Crystal, Space group, System, Method, Remark, Result
Zr2S, P-3m1, "(11-20) slab, d_slab = 3.5 Å", HSE, doubtful: it includes the strain energy of another functional's geometry, surface formation energy 1.73 J m⁻²
In5Ag4Au3, Cm, "Cd_{In} defect (next to 4 Ag, 2 Au and 3 In), 1/15 substitution", r²SCAN, -, a-axis length 9.530 angstrom; unit cell dimension b 5.692 angstrom; c-axis length 9.509 angstrom; average distance from the dopant site to its 9 nearest neighbors 2.997 angstrom; volumetric strain based on volume per atom -0.544 %
4H-PbI2, P6_3mc, "sheet, N = 3 layers", PBEsol+D3, -, conduction band minimum below the vacuum level 3.75 eV
InPd3Mg4, P4/mmm, "Va_{In}^0 defect, 32-atom host supercell", rMS-RPBEl, -, density of states within about 0.4 eV of the Fermi energy 0.340 states/eV per atom